DFT results

| Crystal | Symmetry | System | Functional | Average nearest-neighbor distance ⟨dNN⟩ [Å] | Mean bond length between the Al site and its 6 nearest neighbours [Å] |
|---|---|---|---|---|---|
| AlPb2NbO6 | Pmm2 | lattice parameters set to ScPb2NbO6 values | r2SCAN meta-GGA | 2.016 | 2.073 |